First-principles data

With HSE06 hybrid DFT, we obtain for a La2CoPtGe4(010) slab in Amm2, no. 38 (10.7 Å thick film) a work function of 3.77 eV. With rVV10, we obtain for a sheet of TaPt2SSe5 in Cm, no. 8 (2-layer-thick film) (remark: doubtful) a work function of 4.61 eV. With DFT (PBEsol), we obtain for the (10-10) surface of UPtAl in P-62m (11.9 Å film) a work function of 3.14 eV. Calculations on an Au3Sb2(11-20) slab in R-3m, no. 166 (7.9 Å thick film) with DFT (PBEsol) yield a work function of 4.77 eV. Calculations on a LaPd2Au(001) slab in Pmma, no. 51 (20.5 Å thick film) with vdW-DF yield a work function of 3.42 eV. Calculations on a Mn3Sn(0001) slab in P63/mmc, no. 194 (8.5 Å thick film) with DFT (PBEsol) yield a work function of 4.55 eV. With DFT (PBEsol), we obtain for a TiIrCuAl(110) slab in F-43m, no. 216 (10.7 Å thick film) a work function of 4.41 eV. Calculations on a CoNi2Sn4(110) slab in C2/m, no. 12 (11.3 Å thick film) with HSE03 yield a work function of 4.48 eV.